[PBE0-D3(BJ)/SMD//B3LYP-D4] cleavage of the Si–O bond by HF in water for the Si(OH)₂F-OSiH₃ cluster model of SiO₂, no further explicit waters, etchant at 1 mol/L, associative path (remark: this method missed its lab check): Gibbs energy change ΔG for forming the prereaction complex from the separated reactants at 25 °C = 7.8 kJ/mol, Gibbs energy of activation for TS1 measured from the separated reactants (Si-F formation and H transfer, 25 °C) = 92.6 kJ/mol, G_rel of the 1st intermediate (adduct, T = 25 °C, referenced to separated reactants) = 7.1 kJ/mol, relative free energy of the second transition structure (H transfer) at 25 °C, with the sum of the isolated reactants set to zero = 91.8 kJ/mol, ΔG(IM2) relative to isolated reactants (adduct, T = 25 °C) = 27.2 kJ/mol, free energy of the product complex with respect to the isolated reactants at 25 °C = -2.5 kJ/mol
[PBE0-D3(BJ)/SMD//B3LYP-D4] Ge–Ge oxidation by H₂O₂(aq) in the Ge(OH)₃-GeH₃ cluster model of Ge, 3 further explicit waters, etchant at 1 mol/L, multistep oxidation (remark: this method missed its lab check): Gibbs energy change ΔG for forming the prereaction complex from the separated reactants at 25 °C = 16.7 kJ/mol, ΔG(INT) vs. separated reactants (adduct, 25 °C) = 80.0 kJ/mol, Gibbs free energy change from the free reactants to the second transition state (Ge–O bond forms as the Ge–Ge and O–O bonds break) at 25 °C = 110.0 kJ/mol, free energy of the product complex with respect to the isolated reactants at 25 °C = -337.2 kJ/mol
[r2SCAN-D4/SMD//B3LYP-D4] aqueous cleavage of the Si-O bond of Si(OH)3-OAl(OH)3⁻ (a cluster model of a silicate of Al) by water (helped by H3PO4), 3 further explicit waters, etchant at 1 mol/L, associative path (remark: this method missed its lab check; includes the metal's uptake of water; the metal may hold too few waters; forms with a further bridge, which can be much lower, were left out): Gibbs energy change ΔG for forming the prereaction complex from the separated reactants at 25 °C = -18.6 kJ/mol, first transition-state free energy referenced to the reactants at infinite separation (silicon–oxygen bond formation, 25 °C) = 60.2 kJ/mol, G_rel of the 1st intermediate (adduct, T = 25 °C, referenced to separated reactants) = 44.0 kJ/mol, ΔG(IM2) relative to isolated reactants (adduct, T = 25 °C) = 35.7 kJ/mol, relative Gibbs energy of TS3 (Si-O scission, 25 °C, separated reactants = 0) = 42.7 kJ/mol, free energy of the product complex with respect to the isolated reactants at 25 °C = -12.0 kJ/mol
[ωB97M-V/C-PCM//B3LYP-D4] breaking of the Si-N bond of the SiN_x model cluster Si(NH₂)₃-NHSiH₃ by the HF/H₃O⁺ pair in water, 3 further explicit waters, etchant at 1 mol/L, its parts already together, associative path (remark: this method missed its lab check): Gibbs energy change ΔG for forming the prereaction complex from the separated reactants at 25 °C = -40.5 kJ/mol, first transition-state free energy referenced to the reactants at infinite separation (silicon–fluorine bond formation, 25 °C) = -28.6 kJ/mol, G_rel of the 1st intermediate (adduct, T = 25 °C, referenced to separated reactants) = -117.8 kJ/mol, G_rel(TS2) at 25 °C (Si–O bond making, isolated reactants = 0) = -85.1 kJ/mol, ΔG(IM2) relative to isolated reactants (adduct, T = 25 °C) = -94.2 kJ/mol, relative free energy of TS3 (2 H transfers, 25 °C, isolated reactants = 0) = -92.1 kJ/mol
[r2SCAN-D4/SMD//B3LYP-D4] aqueous cleavage of the Si-O bond of Si(OSiH3)F2-OSiH3 (a cluster model of SiO2) by water (helped by acetic acid), 3 further explicit waters, etchant at 1 mol/L, associative path (remark: this method missed its lab check): Gibbs energy change ΔG for forming the prereaction complex from the separated reactants at 25 °C = 27.1 kJ/mol, first transition-state free energy referenced to the reactants at infinite separation (silicon–oxygen bond formation, 25 °C) = 43.2 kJ/mol, G_rel of the 1st intermediate (adduct, T = 25 °C, referenced to separated reactants) = 20.9 kJ/mol, ΔG‡ of TS2 (2 H transfers) measured from the separated reactants at 25 °C = 32.3 kJ/mol, ΔG(IM2) relative to isolated reactants (adduct, T = 25 °C) = 21.7 kJ/mol, ΔG‡ for H transfer via TS3 measured from the separated reactants at 25 °C = 32.1 kJ/mol
[ωB97M-V/SMD//B3LYP-D4] the aqueous cleavage of the Mo-O bond of MoO2(OH)-OMoO2OH (a cluster model of MoO3) by two HF, 3 further explicit waters, etchant at 1 mol/L, its parts already together, a path on which the metal first binds the new group (remark: this method missed its lab check; includes the metal's uptake of water; the metal may hold too few waters; forms with a further bridge, which can be much lower, were left out): Gibbs energy change ΔG for forming the prereaction complex from the separated reactants at 25 °C = 28.6 kJ/mol, first transition-state free energy referenced to the reactants at infinite separation (molybdenum–fluorine bond formation, 25 °C) = 39.3 kJ/mol, G(first intermediate) − G(separated reactants) at 25 °C (intermediate with the bond intact and a new non-water group on the metal) = -0.7 kJ/mol, Gibbs free energy ΔG at 25 °C of the second transition state, in which the Mo–F bond forms and hydrogen is transferred, referenced to infinitely separated reactants = 5.6 kJ/mol, Gibbs energy of the 2nd intermediate with respect to the infinitely separated reactants at 25 °C (bond retained, new group other than water coordinated to the metal) = -23.0 kJ/mol, ΔG‡ for H transfer via TS3 measured from the separated reactants at 25 °C = -13.5 kJ/mol
[PBE0-D3(BJ)/SMD//B3LYP-D4] aqueous cleavage of the Si-O bond of Si(CH3)(OH)2-OSiH3 (a cluster model of a low-k organosilicate) by HO2⁻ (keeping its O-O bond), 3 further explicit waters, etchant at 1 mol/L, associative path (remark: this method missed its lab check): Gibbs energy change ΔG for forming the prereaction complex from the separated reactants at 25 °C = -13.6 kJ/mol, first transition-state free energy referenced to the reactants at infinite separation (silicon–oxygen bond formation, 25 °C) = 34.8 kJ/mol, ΔG(INT) vs. separated reactants (adduct, 25 °C) = 25.1 kJ/mol, Gibbs free energy change ΔG on going from the separated reactants to the second TS (Si–O scission) at 25 °C = 54.1 kJ/mol, free energy of the product complex with respect to the isolated reactants at 25 °C = 1.3 kJ/mol
[PBE0-D3(BJ)/SMD//B3LYP-D4] HF-induced splitting of ScF₂(H₂O)-OSc(OH)₂(H₂O) (Sc₂O₃ model cluster) at its Sc–O bond with H₃O⁺ as co-reactant under aqueous conditions, 3 further explicit waters, etchant at 1 mol/L, its parts already together, a path on which the metal first binds the new group (remark: this method missed its lab check; includes the metal's uptake of water; the metal may hold too few waters; forms with a further bridge, which can be much lower, were left out): Gibbs energy change ΔG for forming the prereaction complex from the separated reactants at 25 °C = -126.2 kJ/mol, first transition-state free energy referenced to the reactants at infinite separation (scandium–fluorine bond formation, 25 °C) = -113.2 kJ/mol, intermediate free energy referenced to the free reactants (bond not yet broken, entering group other than water bonded to the metal, 25 °C) = -162.0 kJ/mol, Gibbs free energy change ΔG on going from the separated reactants to the second TS (Sc–O scission) at 25 °C = -123.1 kJ/mol, free energy of the product complex with respect to the isolated reactants at 25 °C = -139.4 kJ/mol
[ωB97M-V/C-PCM//B3LYP-D4] aqueous oxidation of the Si-Si bond of SiH2(SiH3)-SiH3 (a cluster model of silicon) by H2O2 with F⁻, 3 further explicit waters, etchant at 1 mol/L, its parts already together, multistep oxidation (remark: this method missed its lab check): Gibbs energy change ΔG for forming the prereaction complex from the separated reactants at 25 °C = 32.0 kJ/mol, Gibbs free energy of the first transition state (Si-O bond formation and 2 H transfers) relative to the separated reactants at 25 °C = 74.9 kJ/mol, G(intermediate) − G(separated reactants) with the bond still intact at 25 °C = 71.7 kJ/mol, free energy of the second transition state (formation of the Si-O bond, cleavage of the Si-Si and O-O bonds and 4 hydrogen transfers) with respect to the isolated reactants at 25 °C = 98.5 kJ/mol, free energy of the product complex with respect to the isolated reactants at 25 °C = -480.5 kJ/mol
[r2SCAN-D4/SMD//B3LYP-D4] the aqueous oxidation of the Ge-H bond of GeH(GeH3)2-H (a cluster model of germanium) by peracetic acid, 3 further explicit waters, etchant at 1 mol/L, one-step oxidation (remark: this method missed its lab check): Gibbs energy change ΔG for forming the prereaction complex from the separated reactants at 25 °C = 20.9 kJ/mol, Gibbs energy of activation Δ‡G from separate reactants (T = 25 °C, making Ge–O and H–O, breaking Ge–H and O–O, transferring 2 H) = 64.0 kJ/mol, free energy of the product complex with respect to the isolated reactants at 25 °C = -333.9 kJ/mol
[LC-ωPBE-D3(BJ)/SMD//B3LYP-D4] aqueous SiCl(OH)₂-Cl + H2O reaction (Si–Cl cleavage assisted by HF), 3 further explicit waters, etchant at 1 mol/L, associative path (remark: this method missed its lab check): Gibbs energy change ΔG for forming the prereaction complex from the separated reactants at 25 °C = 14.3 kJ/mol, first transition-state free energy referenced to the reactants at infinite separation (silicon–oxygen bond formation, 25 °C) = 51.4 kJ/mol, ΔG(INT) vs. separated reactants (adduct, 25 °C) = 31.0 kJ/mol, G(TS2) − ΣG(isolated reactants) for Si–Cl bond breaking with 3 H transfers at 25 °C = 41.7 kJ/mol, free energy of the product complex with respect to the isolated reactants at 25 °C = -9.6 kJ/mol
[ωB97M-V/SMD//B3LYP-D4] cleavage of the Si–O bond by H₃PO₄ in water for the Si(OSiH₃)F₂-OSiH₃ cluster model of SiO₂, 3 further explicit waters, etchant at 1 mol/L, associative path (remark: this method missed its lab check): Gibbs energy change ΔG for forming the prereaction complex from the separated reactants at 25 °C = 25.0 kJ/mol, G_rel of the 1st intermediate (adduct, T = 25 °C, referenced to separated reactants) = 41.5 kJ/mol, ΔG(IM2) relative to isolated reactants (adduct, T = 25 °C) = 55.1 kJ/mol, relative Gibbs energy of TS3 (Si-O scission, 25 °C, separated reactants = 0) = 59.7 kJ/mol, free energy of the product complex with respect to the isolated reactants at 25 °C = 46.8 kJ/mol
[LC-ωPBE-D3(BJ)/SMD//B3LYP-D4] the aqueous cleavage of the Si-O bond of Si(CH3)3-OSi(OH)3 (a cluster model of a silylated oxide or low-k film) by water (helped by H2SO4), 3 further explicit waters, etchant at 1 mol/L, its parts already together, direct path with no adduct (remark: this method missed its lab check): Gibbs energy change ΔG for forming the prereaction complex from the separated reactants at 25 °C = 13.2 kJ/mol, Gibbs energy of the transition state relative to the separated reactants (Si-O forms, Si-O breaks and H transfer, 25 °C) = 88.2 kJ/mol, free energy of the product complex with respect to the isolated reactants at 25 °C = 35.3 kJ/mol
[r2SCAN-D4/SMD//B3LYP-D4] aqueous cleavage of the Sb-O bond of Sb(OH)2-OSb(OH)2 (a cluster model of the native oxide of a III-V compound of Sb) by F⁻, 3 further explicit waters, etchant at 1 mol/L, associative path (remark: this method missed its lab check): Gibbs energy change ΔG for forming the prereaction complex from the separated reactants at 25 °C = 18.7 kJ/mol, first transition-state free energy referenced to the reactants at infinite separation (antimony–fluorine bond formation, 25 °C) = 21.1 kJ/mol, G_rel of the 1st intermediate (adduct, T = 25 °C, referenced to separated reactants) = 12.4 kJ/mol, ΔG‡ of TS2 (2 H transfers) measured from the separated reactants at 25 °C = 42.3 kJ/mol, ΔG(IM2) relative to isolated reactants (adduct, T = 25 °C) = 41.8 kJ/mol, ΔG‡ for H transfer via TS3 measured from the separated reactants at 25 °C = 42.0 kJ/mol
[PBE0-D3(BJ)/SMD//B3LYP-D4] aqueous cleavage of the Ge-O bond of GeH(GeH3)2-OH (a cluster model of germanium) by F⁻, 3 further explicit waters, etchant at 1 mol/L, associative path (remark: this method missed its lab check): Gibbs energy change ΔG for forming the prereaction complex from the separated reactants at 25 °C = 23.2 kJ/mol, G_rel of the 1st intermediate (adduct, T = 25 °C, referenced to separated reactants) = 51.8 kJ/mol, ΔG(IM2) relative to isolated reactants (adduct, T = 25 °C) = 77.4 kJ/mol, free energy of the product complex with respect to the isolated reactants at 25 °C = 52.0 kJ/mol
[r2SCAN-D4/SMD//B3LYP-D4] aqueous cleavage of the Si-B bond of Si(OH)3-BH3⁻ (a cluster model of boron-doped silicon) by HF2⁻, 3 further explicit waters, etchant at 1 mol/L, direct path with no adduct (remark: this method missed its lab check; continuum solvation is poor at so high a charge): Gibbs energy change ΔG for forming the prereaction complex from the separated reactants at 25 °C = 10.1 kJ/mol, Gibbs free energy of the first transition state (H transfer) relative to the separated reactants at 25 °C = 79.3 kJ/mol, G(intermediate) − G(separated reactants) with the bond still intact at 25 °C = 22.6 kJ/mol, Gibbs energy of the second transition state relative to the separated reactants (Si-F forms and Si-B breaks, 25 °C) = 59.7 kJ/mol, free energy of the product complex with respect to the isolated reactants at 25 °C = -108.6 kJ/mol